We ran DFT-PBEsol on Si₂CGe in C2/m, no. 12 (remark: doubtful: a label or description may not fit the structure that was computed) and found that its electronic DOS in a window of about ±0.2 eV centered on the Fermi energy is 0.263 states/eV per atom.
We ran optB88-vdW on ZrTaW₂C₄ in C2/m, no. 12 (at 1.5 gigapascals) and found that its electronic DOS in a window of about ±0.2 eV centered on the Fermi energy is 0.245 states/eV per atom.
We ran DFT-HSE06 on Sc5Ag4Al in P4/mmm (+0.75% biaxial strain in the (100) plane) and found that its electronic DOS in a window of about ±0.2 eV centered on the Fermi energy is 0.527 states/eV per atom, its strain energy Es is 0.552 meV/atom and its avg. in-plane stress (+ = tension) is 0.729 GPa.
When ZrFeRhTl in F-43m, no. 216 is calculated with DFT-r2SCAN, the electronic DOS in a window of about ±0.2 eV centered on the Fermi energy is 0.288 states/eV per atom, the Fermi-surface average of vF is 2.291 10⁵ m/s, the G_VRH is 80.10 GPa, the modulus of elasticity (Hill average) is 208.4 GPa, the stiffness matrix element C11 is 258.8 GPa and the stiffness matrix element C12 is 132.1 GPa.
We ran DFT-r2SCAN on TiNb3CN3 in P3m1 (-2.4% uniaxial strain along [11-20]) and found that its electronic DOS in a window of about ±0.2 eV centered on the Fermi energy is 0.400 states/eV per atom, its strain energy Es is 6.021 meV/atom and its uniaxial tensile stress (negative in compression) is -7.561 GPa.
When Nb7Mo in P4/mmm (+1.5% biaxial strain in the (110) plane) is calculated with r²SCAN+D3(BJ), the electronic DOS in a window of about ±0.2 eV centered on the Fermi energy is 1.236 states/eV per atom and the avg. in-plane stress (+ = tension) is 1.940 GPa.
We ran rev-vdW-DF2 on HfZr₃Si₂Ge₂ in Pm, no. 6 (keeping the HfTi₃Si₂Ge₂ lattice) and found that its electronic DOS in a window of about ±0.2 eV centered on the Fermi energy is 0.218 states/eV per atom.
We ran DFT-HSE06 on perovskite SrVO₃ and found that its electronic DOS in a window of about ±0.2 eV centered on the Fermi energy is 0.202 states/eV per atom, its spin polarisation of the electronic states near the Fermi level is 100 % and its maximum local spin moment is 0.917 Bohr magnetons.
When V4CrIr5 in P4/mmm is calculated with TPSS, the electronic DOS in a window of about ±0.2 eV centered on the Fermi energy is 1.064 states/eV per atom.
When PdRu in P-3m1, no. 164 is calculated with DFT-PBEsol, the electronic DOS in a window of about ±0.2 eV centered on the Fermi energy is 1.323 states/eV per atom, the G_VRH is 94.83 GPa, the modulus of elasticity (Hill average) is 253.7 GPa, the stiffness matrix element C11 is 440.6 GPa, the stiffness matrix element C12 is 196.3 GPa and the stiffness matrix element C13 is 161.6 GPa.
We ran vdW-DF3-opt2 on In₂PSb in P-4m2, no. 115 and found that its electronic DOS in a window of about ±0.2 eV centered on the Fermi energy is 0.409 states/eV per atom and its Fermi-surface average of vF is 9.480 10⁵ m/s.
We ran DFT-PBEsol on Zr₂V₂B₃ in C2/m, no. 12 ((010) biaxial strain, ε = -1%) and found that its electronic DOS in a window of about ±0.2 eV centered on the Fermi energy is 0.643 states/eV per atom, its strain energy Es is 2.481 meV/atom and its avg. in-plane stress (+ = tension) is -2.934 GPa.
We ran DFT-PBEsol on FePd6Ni2 in Fmmm (-1.2% biaxial strain in the (001) plane) and found that its electronic DOS in a window of about ±0.2 eV centered on the Fermi energy is 0.891 states/eV per atom, its spin polarisation of the electronic states near the Fermi level is -53.35 %, its maximum local spin moment is 3.140 Bohr magnetons, its strain energy Es is 3.090 meV/atom and its avg. in-plane stress (+ = tension) is -3.149 GPa.
We ran r²SCAN+SOC on Ta₃Mo₄ in I4/mmm, no. 139 and found that its electronic DOS in a window of about ±0.2 eV centered on the Fermi energy is 0.532 states/eV per atom.
When Fe₃GaN in Cmcm, no. 63 is calculated with HSE12s (remark: doubtful: it relaxed to a cell whose proportions differ from the given one's by over 8%), the electronic DOS in a window of about ±0.2 eV centered on the Fermi energy is 0.221 states/eV per atom, the spin polarisation of the electronic states near the Fermi level is -7.01 % and the maximum local spin moment is 3.431 Bohr magnetons.
We ran OFR2 on YScSe in P4/nmm, no. 129 and found that its electronic DOS in a window of about ±0.2 eV centered on the Fermi energy is 0.808 states/eV per atom.
When Fe₄Ir₂GaSn in P-4m2, no. 115 (keeping the Fe₄Ir₂GaGe lattice) is calculated with MVS, the electronic DOS in a window of about ±0.2 eV centered on the Fermi energy is 0.617 states/eV per atom, the spin polarisation of the electronic states near the Fermi level is -44.93 % and the maximum local spin moment is 3.064 Bohr magnetons.
When AgPt in P4/mmm is calculated with WC, the electronic DOS in a window of about ±0.2 eV centered on the Fermi energy is 0.696 states/eV per atom.
When L12 TiIr3 in Pm-3m (at 4 GPa) is calculated with MS-B86bl, the electronic DOS in a window of about ±0.2 eV centered on the Fermi energy is 0.647 states/eV per atom and the Fermi-surface average of vF is 4.921 10⁵ m/s.
We ran DFT-r2SCAN on Co₂AlSn₂ in P-3m1, no. 164 ((10-10)-plane biaxial strain: +2%, cell clamped out of plane) and found that its electronic DOS in a window of about ±0.2 eV centered on the Fermi energy is 0.354 states/eV per atom, its strain energy Es is 12.28 meV/atom and its avg. in-plane stress (+ = tension) is 5.903 GPa.
When Zr₃N in P6₃22, no. 182 (keeping the Zr₃O lattice) is calculated with DFT (LDA) (remark: doubtful: the average over energy may be far from the value at the Fermi level itself, and can even change the other way), the electronic DOS in a window of about ±0.2 eV centered on the Fermi energy is 0.746 states/eV per atom.
When HgInSb in C2/m, no. 12 (keeping the HgBiSb lattice) is calculated with DFT-HSE06, the electronic DOS in a window of about ±0.2 eV centered on the Fermi energy is 0.431 states/eV per atom.
When NiPdSe₂ in Pnnm, no. 58 is calculated with r²SCAN+SOC, the electronic DOS in a window of about ±0.2 eV centered on the Fermi energy is 0.521 states/eV per atom.
When ScFeC₂ in Amm2, no. 38 ((001)-plane biaxial strain: +1.6%, cell clamped out of plane) is calculated with DFT-HSE06, the electronic DOS in a window of about ±0.2 eV centered on the Fermi energy is 0.267 states/eV per atom, the spin polarisation of the electronic states near the Fermi level is -45.00 % and the maximum local spin moment is 2.146 Bohr magnetons.